{"formula": "SnAl2O5", "sg": "Pnnm", "xc": "derived from DFT (r2SCAN)", "E_g (r2SCAN starting point of G0W0) [eV]": 3.31}